Compound & Space group & Case & Functional & Remark & Zirconium-91 principal hyperfine coupling (smallest in magnitude) [MHz] & Zirconium-91 principal hyperfine coupling (intermediate in magnitude) [MHz] & Zirconium-91 principal hyperfine coupling (largest in magnitude) [MHz] \\
\hline
ZrSiO4 & I41/amd & F on O's site next to a vacancy of O, charge -2, spin 1/2, about Cs symmetry, nucleus: Zr with 7 O at 2.23 to 2.79 Å and 1 Si at 2.52 Å, with the most spin & hybrid DFT (HSE06) & hardly checked against measurements for such a metal; much of the isotropic part may be the PAW potential's error; the isotropic part is numerically unsure by about 3 MHz; the orbital term is left out, and may be large; the isotropic part lacks core polarization & 59.7 & 68.7 & 115 \\
monoclinic ZrO$_{2}$ & P2$_{1}$/c, No. 14 & N–Al defect pair (NO–AlZr), charge +1, spin 1/2, on the O site with 3 Zr at a mean 2.09 Å, about C1 symmetry, nucleus: Zr with 6 O at 2.03 to 2.30 Å and 1 N at 2.24 Å, 2.24 Å from the atom with the most spin & hybrid DFT (HSE06) & this charge is never the stable one; the isotropic part is numerically unsure by about 3 MHz; the isotropic part lacks core polarization & 7.05 & 7.46 & 9.10 \\